amorphous In2O3 (in cells of 150 atoms) by hybrid DFT (HSE06) (remark: a learned potential made the glass) → relative contribution of In orbitals to the top valence state 6 %, relative contribution of O orbitals to the top valence state 94 %